At the DFT-PBEsol level, Pd2LiAg3H4 (space group Amm2) shows a density of states within about 0.2 eV of the Fermi level of 0.152 states/eV per atom.
According to DFT-PBE, alpha-tantalum hemicarbide (+2.4% biaxial strain in the (0001) plane) has a density of states at the Fermi level of 0.251 states/eV per atom and a mean Fermi velocity of 4.008 10⁵ m/s.